First-principles data

compound & space group & system & functional & result & experiment \\
\hline
iron silicide (Fe$_8$Si) & I4/mmm & - & r2SCAN meta-GGA & calculated energy gap 0.00 eV & - \\
TaNb2W2 & Cmcm & - & r2SCAN meta-GGA & net spin moment 0.00 μB/atom & - \\
barium magnesium phosphide (BaMg$_2$P$_2$) & P$\bar{3}$m1 & (10$\bar{1}$1) slab & r2SCAN+rVV10 & surface energy 0.64 J m-2 & - \\
magnesium mercury telluride (Mg$_2$HgTe$_3$) & Cc & (010) slab & r2SCAN meta-GGA & surface energy 0.26 J m-2 & - \\
shandite-type Pb$_2$Pd$_3$S$_2$ & - & - & r2SCAN meta-GGA & mass density 9.09 g/cm³; formation energy ΔE$_{cp}$ relative to the most competing phases 9 meV per atom; cohesive energy 3.89 eV atom⁻¹; DOS at E$_F$ 0.26 per eV per atom & Pb2Pd3S2 (laflammeite, monoclinic): density = 9.41 g/cm³ (natural mineral, calculated from X-ray cell) \\
Cd$_2$Ge$_2$Sb$_3$P & C2 & - & r2SCAN+rVV10 & volume 28.6 Å^3/atom & - \\
barium bismuth indium oxide (Ba$_4$BiInO$_8$) & Cmmm & - & r2SCAN meta-GGA & mass density 6.87 g/cm³; formation energy ΔE$_{cp}$ relative to the most competing phases -55 meV per atom; cohesive energy 4.89 eV atom⁻¹ & - \\
AlVO4-type aluminum phosphate & P$\bar{1}$ & - & r2SCAN meta-GGA & shear modulus 83 GPa; Young's modulus (Y) 210 GPa & AlPO4 (α-quartz type, P3121): shear modulus = 33.02 GPa (298 K, Hill average from single-crystal constants, ultrasonic pulse) \\